DFT results

| Compound | Space group | Case | Functional | Electrical resistivity at 300 K [μΩ-cm] |
|---|---|---|---|---|
| As2 Ca1 Co1 Ru1 | No. 119 | - | r2SCAN | 48.5 |
| C2 Hf1 Ta2 V1 | No. 6 | on the lattice of TiTa2VC2 | PBEsol | 14.7 |